Simulation summary

SrScO2 in P21/m was studied in r²SCAN+rVV10, where its magnetic moment per atom equals 0.0 μB per atom.